First-principles data

When spinel Ga2MgO4 [Fd-3m, cubic] (under biaxial strain of -1% in the (001) plane) is calculated with mBJ, the calculated smallest direct gap is 5.503 eV.
We ran HSE06@PBE on AsAu2BiO8 [C2, monoclinic] (+3% strain applied along the [100] axis) and found that its calculated smallest direct gap is 2.513 eV.
We ran WC on Cs4HfZrI12 [R-3m] and found that its calculated smallest direct gap is 1.702 eV.
When InSbSe2Te [R3m] (on the lattice of BiSbSe2Te) is calculated with r²SCAN+rVV10, the calculated smallest direct gap is 1.119 eV.